{"formula": "nickel disilicide", "sg": "Fm3̄m, #225", "case": "unsupported (111) film with a thickness of 1.24 nm, made, atomic layers: 12, termination: Si on Ni (both surfaces), as-cut outer layer spacing: 0.78 Å, adsorbate: O (ordered, top surface), coverage: 8 atoms/nm²", "xc": "r²SCAN", "O height above the topmost atom of the film [Å]": 1.01, "minimum distance between adsorbed O and its nearest Si neighbor [Å]": 1.59}
{"formula": "nickel monoaluminide", "sg": "Pm3̄m, #221", "case": "unsupported (110) film with a thickness of 1.82 nm, made, slab of 9 atomic layers, ordered O adlayer (8.6 atoms/nm²) on the top surface", "xc": "r²SCAN", "O height above the topmost atom of the film [Å]": 0.80, "minimum distance between adsorbed O and its nearest Al neighbor [Å]": 1.77, "minimum distance between adsorbed O and its nearest Ni neighbor [Å]": 1.95}
{"formula": "MoSi2", "sg": "I4/mmm", "case": "free-standing 0.78 nm thick (001) film, 6 atomic layers, both faces Si-terminated and cut 1.29 Å above the next Mo layer, with 9.7 O atoms/nm² adsorbed in an ordered layer on the top face", "xc": "r²SCAN", "remark": "partly reconstructed from the ideal cut", "O height above the topmost atom of the film [Å]": 0.73, "minimum distance between adsorbed O and its nearest Si neighbor [Å]": 1.72}